First-principles data

Si(100)-(2×1), with one OH and one H on each dimer, and every OH on the same side of the row, F atom (bonded to Si of the surface; accepting an H bond from O) of reacted NF3 (split into N (on Si) and 3 × F (on Si)), coverage 0.85 per nm² by r2SCAN+rVV10 (remark: other products may be lower) → bond length between adsorbate F and surface Si 1.68 Å, d(H···A) of the H-bond accepted from O 2.05 Å, vertical offset Δz from the highest non-H atom of the pre-adsorption surface 0.3 Å